Computed values

Crystal & Symmetry & Theory & Mean Cu-site bond distance (CN = 8) [angstrom] \\
\hline
TiCuCoAl & F-43m, cubic & r2SCAN & 2.546 \\